DFT results

mBEEF run on orthorhombic PbCdSn₂Te₄ (space group No. 74) finished: density of states within about 0.4 eV of the Fermi energy = 0.199 states/eV per atom
rVV10 run on AlBNSb (space group P3m1) finished: density of states within about 0.4 eV of the Fermi energy = 0.253 states/eV per atom
DFT-HSE06 run on tetragonal ScNi₂Si₃ (space group No. 139) finished: density of states within about 0.4 eV of the Fermi energy = 0.325 states/eV per atom
vdW-DF-cx run on tetragonal CrRhPtPd (space group No. 99), +3% biaxial strain in the (100) plane finished: density of states within about 0.4 eV of the Fermi energy = 1.073 states/eV per atom, largest local magnetic moment (spin contribution) = 2.325 Bohr magnetons